{"compound": "C11H15CuCl2N2O2", "space_group": "P1", "method": "DD-PBE0", "computed band-gap energy [eV]": 2.6}
{"compound": "SrMgAg2In2", "space_group": "P-3m1", "system": "+1% biaxial strain in the (0001) plane", "method": "DFT (PBEsol)", "remark": "doubtful", "energy relative to the unstrained structure [meV atom⁻¹]": 1.973}
{"compound": "Ag3Ru4", "space_group": "R-3m", "method": "DFT (r2SCAN)", "density of states N(E) averaged over approximately EF ± 0.2 eV [states/eV per atom]": 0.950}
{"compound": "Sc2AsTe", "space_group": "P63/mmc", "method": "hybrid DFT (HSE06)", "density of states N(E) averaged over approximately EF ± 0.2 eV [states/eV per atom]": 0.433}